Calculated properties

We ran r2SCAN on CsSbF6 (space group R-3m) and found that its splitting of the top two valence bands is 0.10 eV.
When monoclinic Na2CoPdO4 (space group P2/m) is calculated with r²SCAN+U, the V/N is 10.5 Å³ per atom.
We ran r²SCAN+U on orthorhombic Sr2CoPdO5 (space group Cmc21) and found that its largest sphere-integrated spin magnetic moment is 2.39 Bohr magnetons and its energy difference E_non-AM − E_AM between the most stable non-altermagnetic and altermagnetic orders is -31 meV per magnetic atom.
We ran r²SCAN+rVV10 on monoclinic Sr3ScZr2As6 (space group C2/m) and found that its Sr 4d partial density of states at the Fermi level per eV per Sr atom is 0.12, its Sc 3d partial density of states at the Fermi level per eV per Sc atom is 0.11, its Zr 4d partial density of states at the Fermi level per eV per Zr atom is 0.13, its As 4s partial density of states at the Fermi level per eV per As atom is 0.003 and its As 4p partial density of states at the Fermi level per eV per As atom is 0.34.
We ran r2SCAN on tetragonal YPtZnGe2 (space group I-4m2) and found that its color coordinate L* is 76, its CIELAB a* is 5, its b* coordinate in CIELAB colour space is 0.00 and its colour coordinate C* (CIELAB) is 5.
When tetragonal BaPd2Zn2 (space group I4/mmm) is calculated with r2SCAN, the ρλ along the worst axis is 32.5 ×10⁻¹⁶ Ω m².
We ran r²SCAN+rVV10 shifted to the HSE06 gap on orthorhombic Tl2CdBr3F (space group Immm) and found that its n_a(589 nm) is 2.13, its n_b(589 nm) is 2.20 and its n_c(589 nm) is 2.24.
When monoclinic MnAlCl6 (space group C2) is calculated with r²SCAN+U+rVV10, the magnetic moment per atom is 0.50 μB per atom.
When Y2RhPt (space group P4/mmm) is calculated with r2SCAN, the V/N is 20.5 Å³ per atom.
We ran r²SCAN+rVV10 on tetragonal PrTbO2Br2 (space group P4mm) and found that its ΔE_f is -3.23 eV atom⁻¹.
When ScIn2 (space group Pnma) is calculated with r2SCAN, the N(E_F) is 0.70 per eV per atom.
We ran HSE06 on monoclinic Zn2NiPoO6 (space group C2/c) and found that its calculated direct gap E_g^dir is 0.68 eV.
When CaGa2Sb2 (space group P63/mmc) is calculated with HSE06, the calculated energy band gap is 0.00 eV.
We ran r²SCAN+U on orthorhombic MnTaNbO6 (space group P21212) and found that its Bader partial charge averaged over Mn sites is 1.63 e, its Bader partial charge averaged over Ta sites is 2.99 e, its Bader partial charge averaged over Nb sites is 2.84 e and its Bader partial charge averaged over O sites is -1.24 e.
When monoclinic Cs5Sb8 (space group P21/c) is calculated with r²SCAN+rVV10, the shortest Sb–Sb bond length is 2.78 Å and the distance between the nearest cesium and antimony atoms is 3.69 Å.
We ran r2SCAN on monoclinic Ni5B2 (space group C2/c) and found that its elastic stiffness constant C11 is 377 GPa, its elastic stiffness constant C12 is 195 GPa, its elastic stiffness constant C13 is 181 GPa, its elastic stiffness constant C22 is 305 GPa, its elastic stiffness constant C23 is 231 GPa and its elastic stiffness constant C33 is 350 GPa.
When orthorhombic W5Mo (space group Cmmm) is calculated with r2SCAN, the W 5d partial density of states at the Fermi level per eV per W atom is 0.32 and the Mo 4d partial density of states at the Fermi level per eV per Mo atom is 0.40.
We ran r2SCAN on NaCl-type TmS (remark: metallic, and in good metals electrons carry most of the heat) and found that its Pugh's ratio B/G is 2.17, its longitudinal sound velocity is 4.62 km/s, its transverse elastic wave velocity v_t is 2.47 km/s, its average elastic wave velocity v_m is 2.75 km/s, its Debye temperature is 303 K and its theoretical minimum κ_L is 0.73 W/(m·K).
We ran r2SCAN on LaVSi (space group P4/nmm) and found that its mean Bader atomic volume of lanthanum is 26.8 Å3, its mean Bader atomic volume of vanadium is 13.0 Å3 and its mean Bader atomic volume of silicon is 25.7 Å3.
When Sr5Au2In (space group I4/mcm) is calculated with r2SCAN, the elastic stiffness constant C11 is 43.1 GPa, the elastic stiffness constant C12 is 26.9 GPa, the elastic stiffness constant C13 is 20.8 GPa, the elastic stiffness constant C33 is 40.8 GPa, the elastic stiffness constant C44 is 13.4 GPa and the elastic stiffness constant C66 is 18.4 GPa.
When tetragonal RbTl2Cu2F7 (space group I4/mmm) is calculated with HSE06, the calculated energy band gap is 2.68 eV.
We ran r²SCAN+rVV10 on C36H12F4N4 (space group P-1) and found that its C 2p electron count per atom (filled states) is 2.6, its occupied C 2p band centre relative to the VBM is -5.28 eV, its H 1s electron count per atom (filled states) is 0.7, its occupied H 1s band centre relative to the VBM is -5.90 eV, its N 2p electron count per atom (filled states) is 3.4 and its occupied N 2p band centre relative to the VBM is -3.73 eV.
We ran r2SCAN on orthorhombic NbNiPd (space group Cmcm) and found that its C_abs/V of a small sphere in water (400–700 nm) is 9.4 μm²/μm³ and its C_abs/V of a small sphere in water (700–1350 nm) is 4.3 μm²/μm³.
We ran r2SCAN on ScZnSn (space group P63/mmc) and found that its incompressibility is 74 GPa.
We ran r²SCAN+rVV10 shifted to the HSE06 gap on rhombohedral CsNa2LaCl6 (space group R3) and found that its refractive index n (λ → ∞) is 1.63, its electronic contribution to the dielectric constant is 2.64, its index of refraction at 589 nm is 1.64, its long-wavelength refractive-index anisotropy is 0.006, its birefringence at 589 nm is 0.006 and its Abbe number is 50.
We ran r2SCAN on the 119Sn Mössbauer parameters of orthorhombic PtZnSn (space group Pnma) and found that its tin isomer shift referenced to SnO2 or CaSnO3 is 1.74 mm/s, its nuclear quadrupole splitting of Sn is 0.36 mm/s, its V_zz(Sn) is -4.22 ×10²¹ V/m² and its electric field gradient asymmetry η at the tin nucleus is 0.33.
When orthorhombic Yb5Si4 (space group Pnma) is calculated with r2SCAN, the Yb 5d electron count per atom (filled states) is 1.8, the centroid of the occupied Yb 5d PDOS (E_F = 0) is -2.73 eV, the Yb 4f electron count per atom (filled states) is 13.6, the centroid of the occupied Yb 4f PDOS (E_F = 0) is -0.71 eV, the Si 3p electron count per atom (filled states) is 3.0 and the centroid of the occupied Si 3p PDOS (E_F = 0) is -2.07 eV.
When orthorhombic CuGa4 (space group Cmmm) is calculated with r2SCAN, the Cu 3d electron count per atom (filled states) is 9.6, the centroid of the occupied Cu 3d PDOS (E_F = 0) is -3.90 eV, the Ga 4s electron count per atom (filled states) is 1.1, the centroid of the occupied Ga 4s PDOS (E_F = 0) is -6.16 eV, the Ga 4p electron count per atom (filled states) is 2.0 and the centroid of the occupied Ga 4p PDOS (E_F = 0) is -3.71 eV.
We ran r2SCAN on tetragonal SrCa2Mg2 (space group P4/mbm) and found that its mean Bader atomic volume of strontium is 30.0 Å3, its mean Bader atomic volume of calcium is 20.9 Å3 and its mean Bader atomic volume of magnesium is 57.0 Å3.
We ran r2SCAN on rhombohedral Ba3CaPdO6 (space group R-3c) and found that its Ba 5p electron count per atom (filled states) is 5.9, its occupied Ba 5p band centre relative to the VBM is -10.93 eV, its Pd 4d electron count per atom (filled states) is 8.0, its occupied Pd 4d band centre relative to the VBM is -3.48 eV, its O 2p electron count per atom (filled states) is 5.2 and its occupied O 2p band centre relative to the VBM is -1.75 eV.
When monoclinic Mo2Ni3Pt4 (space group C2/m) is calculated with r2SCAN, the V/N is 13.7 Å³ per atom.
We ran HSE06 on CeScBr6 (space group P-31m) and found that its calculated energy band gap is 3.48 eV.